Simulation summary

| Compound | Space group | Theory | Remark | Net magnetic moment [μB per atom] |
|---|---|---|---|---|
| Fe₃Pt₇ intermetallic | C2/m, monoclinic | r²SCAN | - | 1.23 |
| NdMg5Ni | Cmcm | r²SCAN | 4f moments left out | 0.00 |